Simulation summary

1. Cu2CdTiS4 [I-42m], -1% uniaxial strain along [100]: HSE06 calculated direct band gap 1.832 eV
2. MoNi [Pmma, No. 51], on the lattice of MoPt: v2-sregTM electronic density of states near the Fermi level (within about 0.2 eV) 1.058 states/eV per atom, average Fermi velocity 2.780 10⁵ m/s
3. Mg$_{6}$Se$_{4}$TeS [Cm, No. 8]: PBEsol V/N 27 A^3/atom
4. CaYAgS$_{3}$ [C2/m, No. 12]: PBEsol (remark: doubtful) hole effective mass m$_{h}$* harmonically averaged over directions 0.408 m_e
5. BaMoRuAs2 [I-4m2]: SCAN electronic density of states near the Fermi level (within about 0.2 eV) 0.853 states/eV per atom
6. RhGe$_{2}$ [I4/mcm, No. 140]: HSE06 calculated E$_{gap}$ 0.0 eV
7. BeZn4Se2Te3 [Cm], at 1 GPa: r2SCAN static relative permittivity 10
8. PdAlSn [F$\bar{4}$3m, No. 216]: r2SCAN density ρ 7.157 g/cm³, nearest-neighbor distance averaged over all atoms 2.668 angstrom, average bond length from Al to its 4 closest atoms 2.668 angstrom, average bond length from Sn to its 4 closest atoms 2.668 angstrom
9. Be2SnGeP2As2 [C2]: PET-MAD-S 1.6 (machine-learned potential) heat of formation -0.3 eV/atom
10. ScTiAuGa [P4mm, No. 99], on the lattice of ScTiIrGa: HSE06 electronic density of states near the Fermi level (within about 0.2 eV) 0.554 states/eV per atom, average Fermi velocity 4.178 10⁵ m/s
11. IrPdCuAl [F$\bar{4}$3m, No. 216]: PBEsol electronic density of states near the Fermi level (within about 0.2 eV) 0.377 states/eV per atom, average Fermi velocity 5.411 10⁵ m/s, polycrystalline shear modulus in the Voigt-Reuss-Hill approximation 79.35 GPa, E$_{Hill}$ 212.2 GPa, elastic stiffness constant C$_{11}$ 271.3 GPa, elastic stiffness constant C$_{12}$ 190.3 GPa
12. In4PAs2Sb [Pmm2]: HISS+SOC calculated direct band gap 0.451 eV
13. SnCdTe$_{2}$ [P3m1, No. 156], +3% biaxial strain in the (0001) plane, other dimensions held: r2SCAN+rVV10 strain energy E$_{s}$ 13.60 meV/atom, mean in-plane normal stress in the tension-positive convention 1.902 GPa
14. lithium oxide [Fm$\bar{3}$m, No. 225], -3% biaxial strain in the (110) plane: HSE06+BSE binding energy E$_{b}$ of the lowest-energy direct exciton 0.990 eV, lowest optically allowed excitonic transition energy 6.428 eV, refractive index at λ = 589 nm from the Bethe–Salpeter equation 1.817 [experimental value: unstrained Li2O (cubic, Fm-3m): refractive index 1.644 (at 589 nm, 298 K)]
15. CuGaGe$_{2}$O$_{6}$ [R3, No. 146]: HSE06 heat of formation -1.5 eV/atom
16. Sr2SnSiGe [Pm]: r2SCAN electronic density of states near the Fermi level (within about 0.2 eV) 0.297 states/eV per atom
17. La$_{4}$TeSe$_{3}$At$_{4}$ [Cm, No. 8]: optB88-vdW calculated direct band gap 2.104 eV
18. HfTaSi [Ima2, No. 46]: HSE06 electronic density of states near the Fermi level (within about 0.2 eV) 0.426 states/eV per atom
19. SiGeO4 [Cc]: PET-OMat-S (machine-learned potential) V/N 16 A^3/atom
20. ScAlWO6 [P-31c]: HSE06 calculated direct band gap 4.382 eV
21. Li$_{2}$TlAsI$_{6}$ [R$\bar{3}$, No. 148], +1% uniaxial strain along [0001]: optB88-vdW strain energy E$_{s}$ 0.132 meV/atom, uniaxial stress (tension positive) 0.110 GPa
22. KHS [P21/m], +2.4% biaxial strain in the (001) plane, other dimensions held: PET-OMAD-S (machine-learned potential) strain energy E$_{s}$ 2.990 meV/atom, mean in-plane normal stress in the tension-positive convention 0.840 GPa
23. Ba$_{3}$Sr$_{4}$O$_{7}$ [Immm, No. 71]: optB88-vdW (remark: doubtful: it includes the strain energy of another functional's geometry) heat of formation -3.1 eV/atom
24. SmLa2O4Br [P4/mmm]: PBEsol (remark: without LO-TO splitting) ω$_{max}$(Γ) 526 cm-1